crystal & case & method & remark & result \\
\hline
hydroxylated m-HfO$_2$(-111) (2.3 terminal OH/nm², 2.3 bridging OH/nm²) & reaction MoOCl4 → MoOCl3* + Cl*, 1.31 nm² supercell & ωB97M-V//r²SCAN+rVV10 & r2SCAN+rVV10 missed its lab check on barriers; a higher saddle may lie on the way; a lower path may exist; other bonds change too & apparent activation energy relative to the separated reactants -2.13 eV \\
bare TiN(100) & tricarbonyl(trimethylenemethane)ruthenium adsorbed on a full inhibitor layer of CF3C2H4SH (bound by CF3C2H4SH → C3H4SF3* + ½ H2; 5.6 per nm²), less one molecule per cell,, 1.78 nm² cell & optB88-vdW//r²SCAN+rVV10 & not checked against measurements; its electronic state is in doubt & molecular adsorption energy (negative if bound) -0.78 eV \\
bare W(110) & reaction [C6H6N]* + HfCp2Cl2 → Cl* + [C6H6N]Hf(C5H5)2Cl* (HfCp2Cl2 = dichlorobis(cyclopentadienyl)hafnium) at a full inhibitor layer of aniline (bound by aniline → C6H6N* + ½ H2; 2.7 per nm²), less one molecule per cell,, 1.48 nm² cell, gas at 10 Pa & transition-state theory on r²SCAN+rVV10 & not checked against measurements; from a constrained structure, not a true saddle; the product can fall back, so it assumes a further step that takes 1 s; with estimated vibrations & log10 of the net rate per site in s⁻¹ at 150 °C, ignoring competing reactions -7.7; log10 of the net rate per site in s⁻¹ at 250 °C, ignoring competing reactions -4.4; log10 of the net rate per site in s⁻¹ at 350 °C, ignoring competing reactions -5.6 \\